Computed values

Task: estimate the r2SCAN+rVV10 result for single Na atom on unsupported 1H-phase WSe2 monolayer with one substitutional O at an upper-face Se site (at the transition state for crossing the sheet).
Answer: z coordinate relative to the sheet's mid-plane -0.92 Å, Bader charge on the Na atom 0.79 e, atomic moment of sodium by Hirshfeld analysis 0.01 Bohr magnetons, net spin moment 1 Bohr magnetons, shortest sodium–oxygen distance 2.23 Å and shortest sodium–selenium distance 2.42 Å

Q: What does r2SCAN+rVV10 give for Mn/InSe monolayer with one upper-face Se monovacancy (one Mn atom, no substrate) (at the minimum-energy position)?
A: The z coordinate relative to the sheet's mid-plane is 0.35 Å, the Bader charge on the Mn atom is 0.29 e, the atomic moment of manganese by Hirshfeld analysis is 3.33 Bohr magnetons, the net spin moment is 3 Bohr magnetons and the shortest manganese–indium distance is 2.59 Å.

Task: estimate the r2SCAN+rVV10 result for one Ir atom on free-standing monolayer GaS with one S vacancy in the upper face (where it lands from above) (remark: this method missed its lab check).
Answer: z coordinate relative to the sheet's mid-plane 2.36 Å

Q: What does r2SCAN+rVV10 give for lone magnesium atom on a free-standing one-layer 1T-PtSe2 membrane with one missing Se atom in the top face (at the transition state for crossing the sheet)?
A: The z coordinate relative to the sheet's mid-plane is -0.58 Å, the Bader charge on the Mg atom is 1.62 e, the atomic moment of magnesium by Hirshfeld analysis is 0.00 Bohr magnetons, the net spin moment is 0 Bohr magnetons, the shortest magnesium–platinum distance is 2.47 Å and the shortest magnesium–selenium distance is 2.52 Å.

Q: What does r2SCAN+rVV10 give for free-standing monolayer h-BN with a Stone-Wales defect and one adsorbed Pb atom (adsorbed state for incidence from below) (remark: this method missed its lab check; the atom heals the defect)?
A: The z coordinate relative to the sheet's mid-plane is -2.84 Å.

Task: estimate the r2SCAN+rVV10 result for lone sodium atom on a free-standing one-layer 1T-PtS2 membrane with one missing S atom in the top face (adsorbed state for incidence from below) (remark: this method missed its lab check).
Answer: z coordinate relative to the sheet's mid-plane -3.07 Å

Task: estimate the r2SCAN+rVV10 result for free-standing monolayer 1T-PtSe2 with one Pt vacancy and one adsorbed Au atom (adsorbed state for incidence from below) (remark: this method missed its lab check).
Answer: z coordinate relative to the sheet's mid-plane -1.54 Å

Task: estimate the r2SCAN+rVV10 result for one vanadium atom on an unsupported hexagonal BN monolayer with a 21.8° tilt boundary of five- and seven-membered rings, with B-B bonds (landing site when arriving from above) (remark: this method missed its lab check).
Answer: z coordinate relative to the sheet's mid-plane 1.95 Å

Task: estimate the r2SCAN+rVV10 result for single Au atom on unsupported 1H-phase MoTe2 monolayer with one substitutional O at an upper-face Te site (at the transition state for crossing the sheet).
Answer: z coordinate relative to the sheet's mid-plane 2.29 Å, Bader charge on the Au atom -0.26 e, atomic moment of gold by Hirshfeld analysis 0.00 Bohr magnetons, net spin moment 1 Bohr magnetons, shortest gold–tellurium distance 2.55 Å and shortest gold–molybdenum distance 2.64 Å

Task: estimate the r2SCAN+rVV10 result for one Na atom on a free-standing trigonal-prismatic (1H) MoS2 monolayer missing two adjacent S atoms from its upper face (at the transition state for crossing the sheet).
Answer: z coordinate relative to the sheet's mid-plane -0.10 Å, Bader charge on the Na atom 0.77 e, atomic moment of sodium by Hirshfeld analysis 0.02 Bohr magnetons, net spin moment 1 Bohr magnetons, shortest sodium–sulfur distance 2.48 Å and shortest sodium–molybdenum distance 2.63 Å

Task: estimate the rev-vdW-DF2 result for single Sb atom on unsupported 1H-phase TaS2 monolayer with one substitutional O at an upper-face S site (adsorbed state for incidence from below) (remark: the same calculation in r2SCAN+rVV10 missed its lab check).
Answer: z coordinate relative to the sheet's mid-plane -3.04 Å

Q: What does r2SCAN+rVV10 give for one V atom on free-standing monolayer 1H-WSe2 with one W vacancy (at its deepest site)?
A: The z coordinate relative to the sheet's mid-plane is 0.00 Å, the Bader charge on the V atom is 1.32 e, the atomic moment of vanadium by Hirshfeld analysis is 0.38 Bohr magnetons, the net spin moment is 1 Bohr magnetons, the shortest vanadium–selenium distance is 2.47 Å and the shortest vanadium–tungsten distance is 3.26 Å.

Task: estimate the r2SCAN+rVV10 result for lone iron atom on a free-standing one-layer 1H-WS2 membrane with one missing S atom in the top face (adsorbed state for incidence from below) (remark: this method missed its lab check).
Answer: z coordinate relative to the sheet's mid-plane -2.81 Å

Q: What does r2SCAN+rVV10 give for one Sb atom on free-standing monolayer 1T-HfS2 with one S vacancy in the upper face (at the transition state for passing through)?
A: The z coordinate relative to the sheet's mid-plane is -0.67 Å, the Bader charge on the Sb atom is -0.15 e, the shortest antimony–sulfur distance is 2.54 Å, the shortest antimony–hafnium distance is 2.71 Å and the deformation energy, E_def, of the 2D sheet is 4.61 eV.

Q: What does r2SCAN+rVV10 give for one nickel atom on an unsupported hexagonal BN monolayer with a 21.8° tilt boundary of five- and seven-membered rings, with N-N bonds (adsorbed state for incidence from below) (remark: this method missed its lab check)?
A: The z coordinate relative to the sheet's mid-plane is -1.77 Å.

Q: What does r2SCAN+rVV10 give for one K atom on free-standing monolayer h-BN with a single N vacancy (where it lands from below) (remark: this method missed its lab check)?
A: The z coordinate relative to the sheet's mid-plane is -2.64 Å.

Task: estimate the r2SCAN+rVV10 result for one Au atom on free-standing monolayer h-BN with a single N vacancy (where it lands from below) (remark: this method missed its lab check).
Answer: z coordinate relative to the sheet's mid-plane -1.91 Å

Q: What does r2SCAN+rVV10 give for lone gallium atom on a free-standing one-layer 1T-SnS2 membrane with one missing S atom in the top face (at the minimum-energy position)?
A: The z coordinate relative to the sheet's mid-plane is -0.83 Å, the Bader charge on the Ga atom is 1.30 e, the atomic moment of gallium by Hirshfeld analysis is 0.01 Bohr magnetons, the net spin moment is 1 Bohr magnetons and the shortest gallium–sulfur distance is 2.27 Å.

Q: What does r2SCAN+rVV10 give for one Ga atom on free-standing monolayer h-BN with a Stone-Wales defect (where it lands from below) (remark: this method missed its lab check; the atom heals the defect)?
A: The z coordinate relative to the sheet's mid-plane is -2.39 Å.

Task: estimate the r2SCAN+rVV10 result for one Au atom on free-standing monolayer 1H-MoS2 with one S vacancy in the upper face, at 2% biaxial tension (where it lands from above) (remark: this method missed its lab check).
Answer: z coordinate relative to the sheet's mid-plane 1.87 Å

Q: What does r2SCAN+rVV10 give for one Y atom on substrate-free monolayer 1H-WS2 with a W-centred vacancy including three of its first-shell S atoms (cut from the top face) (landing site when arriving from above) (remark: this method missed its lab check)?
A: The z coordinate relative to the sheet's mid-plane is 0.72 Å.

Task: estimate the r2SCAN+rVV10 result for lone tin atom on a free-standing one-layer 1T-SnS2 membrane with one missing S atom in the top face (adsorbed state for incidence from below) (remark: this method missed its lab check).
Answer: z coordinate relative to the sheet's mid-plane -3.31 Å

Task: estimate the r2SCAN+rVV10 result for one Ti atom on a free-standing trigonal-prismatic (1H) MoS2 monolayer missing two adjacent S atoms from its upper face (at the transition state for crossing the sheet).
Answer: z coordinate relative to the sheet's mid-plane 0.33 Å, Bader charge on the Ti atom 1.36 e, atomic moment of titanium by Hirshfeld analysis 0.08 Bohr magnetons, net spin moment 0 Bohr magnetons, shortest titanium–sulfur distance 2.33 Å and shortest titanium–molybdenum distance 2.42 Å

Task: estimate the r2SCAN+rVV10 result for a single Pd atom on a free-standing 1H-MoS2 sheet one layer thick, with one S vacancy on its upper face, stretched 2% biaxially (adsorbed state for incidence from below) (remark: this method missed its lab check).
Answer: z coordinate relative to the sheet's mid-plane -2.76 Å

Task: estimate the r2SCAN+rVV10 result for lone magnesium atom on a free-standing one-layer 1T-HfS2 membrane with one missing S atom in the top face (landing site when arriving from above) (remark: this method missed its lab check).
Answer: z coordinate relative to the sheet's mid-plane 2.16 Å

Q: What does r2SCAN+rVV10 give for one magnesium atom on an unsupported hexagonal BN monolayer with a 21.8° tilt boundary of five- and seven-membered rings, with B-B bonds (landing site when arriving from above) (remark: this method missed its lab check)?
A: The z coordinate relative to the sheet's mid-plane is 2.96 Å.

Task: estimate the r2SCAN+rVV10 result for one Mo atom on free-standing monolayer 1T-ZrS2 with one S vacancy in the upper face (at the transition state for passing through) (remark: the top is a crossing of two electronic states).
Answer: z coordinate relative to the sheet's mid-plane -0.58 Å, Bader charge on the Mo atom 0.32 e, shortest molybdenum–sulfur distance 2.23 Å, shortest molybdenum–zirconium distance 2.59 Å and deformation energy, E_def, of the 2D sheet 4.24 eV

Q: What does r2SCAN+rVV10 give for single In atom on unsupported 1H-phase MoTe2 monolayer with one substitutional O at an upper-face Te site (adsorbed state for incidence from below) (remark: this method missed its lab check)?
A: The z coordinate relative to the sheet's mid-plane is -4.10 Å.

Q: What does r2SCAN+rVV10 give for lone cesium atom on a free-standing one-layer 1H-MoS2 membrane with one missing S atom in the top face (adsorbed state for incidence from below) (remark: this method missed its lab check)?
A: The z coordinate relative to the sheet's mid-plane is -4.38 Å.

Task: estimate the r2SCAN+rVV10 result for one Au atom on a free-standing trigonal-prismatic (1H) WSe2 monolayer missing two adjacent Se atoms from its upper face (adsorbed state for incidence from below) (remark: this method missed its lab check).
Answer: z coordinate relative to the sheet's mid-plane -3.81 Å

Q: What does r2SCAN+rVV10 give for lone copper atom on a free-standing one-layer 1H-MoTe2 membrane with one missing Te atom in the top face (landing site when arriving from above) (remark: this method missed its lab check)?
A: The z coordinate relative to the sheet's mid-plane is 1.56 Å.

Q: What does r2SCAN+rVV10 give for one Mg atom on free-standing monolayer GaSe with one Se vacancy in the upper face (at the transition state for passing through)?
A: The z coordinate relative to the sheet's mid-plane is -0.70 Å, the Bader charge on the Mg atom is 1.61 e, the atomic moment of magnesium by Hirshfeld analysis is 0.00 Bohr magnetons, the net spin moment is 0 Bohr magnetons, the shortest magnesium–gallium distance is 2.55 Å and the shortest magnesium–selenium distance is 2.61 Å.